Task: estimate the HSE06 result for CuInBi (P6₃mc, hexagonal) (constrained to the AuInBi lattice).
Answer: theoretical band gap 0.0 eV